Computed values

As2OSr3 [#55] by r2SCAN+rVV10 => nearest neighbours (Sr–O) 2.41 Å, nearest neighbours (As–As) 2.48 Å